First-principles data

Within r2SCAN, LiMnS₂ (space group Pnnm) is found to have an E_f of -1.17 eV/atom.

orthorhombic LaYO3 (space group Pnma) was studied in PBE, where its E_f equals -3.46 eV/atom.

BaSiOSe₂ (space group P2₁2₁2₁) was studied in PBE, where its E_f equals -1.83 eV/atom.

YAu5 (space group F-43m) was studied in r2SCAN, where its E_f equals -0.47 eV/atom.

LaIrBeH (space group P4/nmm) was studied in r2SCAN, where its E_f equals -0.57 eV/atom.

Within r2SCAN, CaB6 (space group Pm-3m) (no spin) is found to have an E_f of -0.48 eV/atom. As measured, CaB6 (Pm-3m) has a formation enthalpy of -0.177 eV/atom (298 K).

Sc₇AlC₆ (space group R3) was studied in r²SCAN+rVV10, where its E_f equals -0.59 eV/atom.

Within PBEsol, TlAcF₆ (space group P2₁/m) is found to have an E_f of -2.98 eV/atom.